Simulation summary

Formula & Space group & System & Method & Substitution energy [eV] \\
\hline
NbAu$_2$ & I4/mmm, tetragonal & Zr on the Nb site, substitution level 1/9 & r²SCAN+D3(BJ)-ATM & -1.0 \\